Computed values

1. a-SiO₂ with an OH site density of 4.1 sites/nm², reaction O-H* + AlMe3 → O-AlMe2* + CH4 (AlMe3 = trimethylaluminium), 1.45 nm² periodic slab, gas held at 10 Pa: transition-state theory on ωB97M-V//r²SCAN+rVV10 (remark: not checked against measurements; one patch of a glass that a learned potential made; the slab has a lower form) Arrhenius activation energy for product desorption into the gas phase at 250 °C 0.11 eV, lg(k_des/s⁻¹) for gaseous product desorption, T = 250 °C 11.8
2. non-crystalline Si₃N₄ with 4.3 surface NH₂ and 4.3 surface NH per square nanometer, reaction N-H* + SiCl4 → N-SiCl3* + HCl, 1.16 nm² periodic slab, gas held at 10 Pa: transition-state theory on ωB97M-V//r²SCAN+rVV10 (remark: not checked against measurements; its edge-sharing tetrahedra may be unusually reactive; one patch of a glass that a learned potential made; the adsorbed by-product has given its proton to another atom; the slab has a lower form) Arrhenius activation energy for product desorption into the gas phase at 250 °C 1.10 eV, lg(k_des/s⁻¹) for gaseous product desorption, T = 250 °C 5.6
3. a-HfO₂ with an OH site density of 6.7 sites/nm², reaction O-H* + HfI4 → O-HfI3* + HI at a full inhibitor layer of acetylacetone (enol) (bound by Hacac + OH* → C5H7O2* + H2O; 3.3 per nm²), less one molecule per cell,, 1.19 nm² periodic slab, gas held at 10 Pa: transition-state theory on HSE06-D3(BJ)//r²SCAN+rVV10 (remark: not checked against measurements; one patch of a glass that a learned potential made; the separated products may be too high; with estimated vibrations) Arrhenius activation energy for product desorption into the gas phase at 250 °C 0.48 eV, lg(k_des/s⁻¹) for gaseous product desorption, T = 250 °C 10.9